Computed values

| Compound | Space group | Functional | Theoretical band gap E_g [eV] |
|---|---|---|---|
| K4AuI2Cl | No. 74 | DD-PBE0 | 4.81 |